r2SCAN meta-GGA predicts that BaPt2Al in R-3m has a mean Ba Bader volume of 27.1 Å³, a mean Pt Bader volume of 29.3 Å³ and a mean Al Bader volume of 8.4 Å³. r2SCAN meta-GGA predicts that Eu2BiVO6 in Cmc2_1 has a mean Eu Bader volume of 17.6 Å³, a mean Bi Bader volume of 20.4 Å³, a mean V Bader volume of 8.1 Å³ and a mean O Bader volume of 15.5 Å³.